Simulation summary

| formula | symmetry | system | theory | remark | result |
|---|---|---|---|---|---|
| cubic GaAs | - | Ga-site vacancy, charge -1, spin 1, about C3v symmetry, nucleus: As with 3 Ga at 2.44 to 2.46 Å, with the most spin, mean of 3 alike | HSE06 | probably depends on the cell's size | Voronoi spin population of the atom 0.372 electrons; s-orbital spin population in the atom's PAW sphere 0.021 electrons; N_p↑ − N_p↓ in the atom's PAW sphere 0.188 electrons |
| Si-I | - | B–vacancy pair (V(Si)–B(Si)), charge 0, spin 1/2, about Cs symmetry, nucleus: Si with 4 Si at 2.35 to 2.36 Å, 3.81 Å from the atom with the most spin, mean of 2 alike | PBEsol on HSE06 geometries | - | Voronoi spin population of the atom 0.032 electrons |
| 4H-SiC | - | interstitial B, 4H polytype, charge +2, spin 1/2, about C3v symmetry, nucleus: Si with 4 C at 1.88 to 1.91 Å, 3.93 Å from the atom with the most spin, mean of 3 alike | r2SCAN on HSE06 geometries | - | Voronoi spin population of the atom 0.004 electrons |
| InGaZnO4 | P2/m, monoclinic | Tc on the Ga site, Ga and Zn ordered in rows, charge +2, spin 1, about Cs symmetry, nucleus: Tc with 5 O at 1.78 to 2.10 Å, part of the defect and with the most spin | r2SCAN on HSE06 geometries | - | Voronoi spin population of the atom 1.442 electrons |
| monoclinic HfO2 | - | N-Al pair (N(O)–Al(Hf)), charge +3, spin 1/2, on the O site with 3 Hf at a mean 2.08 Å, about C1 symmetry, nucleus: Hf with 7 O at 2.05 to 2.29 Å, 3.21 Å from the atom with the most spin | r2SCAN on HSE06 geometries | - | Voronoi spin population of the atom 0.012 electrons |
| tetragonal SrTiO3 | I4/mcm | vacancy of Ti, charge -1, spin 1/2, about C1 symmetry, nucleus: Sr with 12 O at 2.50 to 2.94 Å, 2.5 Å from the atom with the most spin | DD-PBE0 on HSE06 geometries | this charge is never the stable one; the state is in doubt; some of the distortion may be the host's own | Voronoi spin population of the atom 0.000 electrons |
| α-quartz SiO2 | P3221, trigonal | H-N pair (H(i)–N(O)), charge -1, spin 1/2, about C1 symmetry, nucleus: Si with 4 O at 1.59 to 1.62 Å, 3.85 Å from the atom with the most spin | DD-PBE0 on HSE06 geometries | this charge is never the stable one | Voronoi spin population of the atom 0.011 electrons |
| HfZrO4 | Pc, monoclinic | vacancy-C pair (V(O)–C(O)), polar orthorhombic phase, Hf and Zr in alternate (001) planes, charge +1, spin 1/2, on the O site with 2 Hf and 2 Zr at a mean 2.19 Å and the O site with 2 Hf and 2 Zr at a mean 2.19 Å, about C1 symmetry, nucleus: Hf with 5 O at 2.04 to 2.20 Å and 1 C at 2.19 Å, 2.19 Å from the atom with the most spin | PBEsol on HSE06 geometries | this charge is never the stable one | Voronoi spin population of the atom 0.011 electrons |
| zinc-blende GaP | - | P-site vacancy, charge 0, spin 1/2, about Cs symmetry, nucleus: Ga with 4 P at 2.36 to 2.37 Å, 3.92 Å from the atom with the most spin, mean of 2 alike | PBEsol on HSE06 geometries | this charge is never the stable one | Voronoi spin population of the atom 0.014 electrons |
| bixbyite In2O3 | Ia-3 | Fe on In's site, charge 0, spin 5/2, on the In site with 6 O at a mean 2.19 Å, about C2 symmetry, nucleus: In with 6 O at 2.12 to 2.24 Å, 3.35 Å from the atom with the most spin, mean of 2 alike | DD-PBE0 on HSE06 geometries | - | Voronoi spin population of the atom 0.001 electrons |
| beta-Si3N4 | - | P on the N site, charge -1, spin 1/2, on the N site with 3 Si at a mean 1.74 Å, about C1 symmetry, nucleus: Si with 4 N at 1.71 to 1.73 Å, 4.77 Å from the atom with the most spin | r2SCAN on HSE06 geometries | this charge is never the stable one | Voronoi spin population of the atom 0.019 electrons |
| A-type La2O3 | - | C on the La site, charge +3, spin 1, about C1 symmetry, nucleus: La with 7 O at 2.32 to 2.70 Å, 2.7 Å from the atom with the most spin | DD-PBE0 on HSE06 geometries | a lower, rearranged state exists; not fully relaxed | Voronoi spin population of the atom 0.012 electrons |
| baddeleyite (ZrO2) | - | O-site vacancy, charge +1, spin 1/2, on the O site with 3 Zr at a mean 2.09 Å, about C1 symmetry, nucleus: O with 4 Zr at 2.10 to 2.28 Å, 4.98 Å from the atom with the most spin | r2SCAN on HSE06 geometries | - | Voronoi spin population of the atom 0.009 electrons |
| wurtzite ZnO | P63mc | Fe on Zn's site, charge +1, spin 5/2, about C3v symmetry, nucleus: Fe with 4 O at 1.89 to 1.90 Å, part of the defect and with the most spin | HSE06 | - | Voronoi spin population of the atom 4.214 electrons; s-orbital spin population in the atom's PAW sphere 0.012 electrons; N_p↑ − N_p↓ in the atom's PAW sphere 0.066 electrons; N_d↑ − N_d↓ in the atom's PAW sphere 4.068 electrons |
| zircon-type HfSiO4 | - | B on the Si site, charge 0, spin 1/2, about Cs symmetry, nucleus: Hf with 8 O at 2.06 to 2.30 Å, 2.3 Å from the atom with the most spin | PBEsol on HSE06 geometries | - | Voronoi spin population of the atom -0.006 electrons |
| Ge-I | - | B–vacancy pair (V(Ge)–B(Ge)), at the measured lattice, charge 0, spin 1/2, about Cs symmetry, nucleus: Ge with 3 Ge at 2.45 to 2.47 Å, with the most spin | DD-PBE0 on HSE06 geometries | sensitive to the k-mesh | Voronoi spin population of the atom 0.365 electrons |
| Si2N2O | Cmc21 | N on O's site next to a vacancy of O, charge 0, spin 1/2, about Cs symmetry, nucleus: Si with 4 N at 1.69 to 1.73 Å, 1.69 Å from the atom with the most spin, mean of 2 alike | DD-PBE0 on HSE06 geometries | - | Voronoi spin population of the atom 0.001 electrons |